Calculated properties

In3CuPd2 [No. 123] by r2SCAN meta-GGA => interband ε2 (3 eV) 7.9, interband ε2 (5 eV) 7.4
SnY3N [No. 221] by r2SCAN meta-GGA => energy of formation -1.20 eV/atom
Al5Ga3Sr2 [No. 115] by r2SCAN meta-GGA => mean interband ε2 from 800 to 2500 nm 21
AlCu4Y2Si3 [No. 115] by r2SCAN meta-GGA => bulk modulus 120 GPa